DFT results

LuAuSi [P-6m2, hexagonal], substitutional In on the Si site, 1 in 8; r2SCAN; lattice parameter along the a axis 4.315 Å; c 7.238 Å; doped-site bond distance d_avg, averaged over the 3 nearest neighbours 2.684 Å; relative change in volume per atom 2.405 %
Ga3Al2As4Sb [Cm, monoclinic]; HSE06; shortest interatomic distance d_min 2.454 Å
Hf2Pt2S3Se5, neutral Se vacancy defect (site 2 of 3) in a sheet, 36-atom cell; r2SCAN (remark: doubtful); electron affinity 4.96 eV
Cd2HgSe2Te(010) slab [Cm, monoclinic], 6.6 Å film; HSE06; valence band maximum below the vacuum level 5.87 eV
TiTa2NbO8 [Pmm2]; PBEsol; ρ 5.104 g/cm3; average nearest-neighbor distance 1.917 Å; lattice parameter along the a axis 4.072 Å; b 6.652 Å; c 7.574 Å; mean bond length at the Ta site for 5-fold coordination 1.965 Å
Ba5Nb4O15 [P-3m1]; SCAN (remark: doubtful: it includes the strain energy of another functional's geometry); heat of formation -3.30 eV atom⁻¹
La4AgIn [P4/mmm, tetragonal]; r²SCAN+D3(BJ)-ATM; density of states N(E) averaged over approximately EF ± 0.2 eV 1.084 states/eV per atom
tetragonal calcium titanium oxide [I4/mcm, tetragonal]; r2SCAN; heat of formation -3.43 eV atom⁻¹ [lab value: CaTiO3 (orthorhombic perovskite, Pnma): formation enthalpy = -1660.6 kJ/mol (298 K)]
Mn2FePtNi4 [Cmmm, orthorhombic]; PBEsol+SOC; density of states N(E) averaged over approximately EF ± 0.4 eV 0.966 states/eV per atom; largest on-site spin moment 3.415 Bohr magnetons; largest absolute orbital contribution to an atom's magnetic moment 0.067 Bohr magnetons
FePtCu2 [P4mm], (110) surface, 7.6 Å film; r2SCAN; WF 4.84 eV
Ca3Au4Zn2In2 [P-3m1], neutral Au-on-In antisite, 33-atom cell; N12; density of states N(E) averaged over approximately EF ± 0.4 eV 0.483 states/eV per atom
Ag3Pd3InSb [Imm2, orthorhombic]; r2SCAN; density of states N(E) averaged over approximately EF ± 0.4 eV 0.364 states/eV per atom
HfTa3WC5(110) slab [I4mm, tetragonal], 8.9 Å film; HSE06; WF 3.52 eV
LiRuF6 [P312, trigonal], neutral Li self-interstitial, 24-atom cell; r2SCAN; largest displacement of a host atom 0.114 Å
YZrAs(100) slab [P4/nmm, tetragonal], 8.1 Å film; AM05; density of states N(E) averaged over approximately EF ± 0.2 eV 1.209 states/eV per atom
Ti5MoMn6 [Immm, orthorhombic]; HSE06; density of states N(E) averaged over approximately EF ± 0.4 eV 0.800 states/eV per atom